formula; space group; method; remark; energy of mixing from InAl3O6 and InGa3O6 in the R3 structure [meV/atom]
rhombohedral InAlGa2O6; #146; LDA; doubtful: it includes the strain energy of another functional's geometry; 3.042